Calculated properties

Q: What does Ziman's formula (on r2SCAN's electron-phonon coupling, with PBEsol's spin-orbit correction) give for TaPt2 (#63) (spin-orbit: if heavy)?
A: The d ln ρ_e-ph/dT at T = 300 K (r2SCAN, SOC-corrected where applicable) is 0.345 % per K.

Task: estimate the Ziman's formula (on r2SCAN's electron-phonon coupling, with PBEsol's spin-orbit correction) result for Pd2CuSn (#123) (spin-orbit: if heavy).
Answer: d ln ρ_e-ph/dT at T = 300 K (r2SCAN, SOC-corrected where applicable) 0.346 % per K

Q: What does Ziman's formula (on r2SCAN's electron-phonon coupling, with PBEsol's spin-orbit correction) give for D023 HfAl3 (I4/mmm)?
A: The d ln ρ_e-ph/dT at T = 300 K (r2SCAN, SOC-corrected where applicable) is 0.393 % per K.

Task: estimate the Ziman's formula (on r2SCAN's electron-phonon coupling, with PBEsol's spin-orbit correction) result for Y2Pt6Ge (C2/m).
Answer: d ln ρ_e-ph/dT at T = 300 K (r2SCAN, SOC-corrected where applicable) 0.349 % per K

Task: estimate the Ziman's formula (on r2SCAN's electron-phonon coupling, with PBEsol's spin-orbit correction) result for In2BiTe (#123) (spin-orbit: if heavy).
Answer: d ln ρ_e-ph/dT at T = 300 K (r2SCAN, SOC-corrected where applicable) 0.340 % per K

Task: estimate the Ziman's formula (on r2SCAN's electron-phonon coupling, with PBEsol's spin-orbit correction) result for AcZnIn (#186) (spin-orbit: if heavy).
Answer: d ln ρ_e-ph/dT at T = 300 K (r2SCAN, SOC-corrected where applicable) 0.345 % per K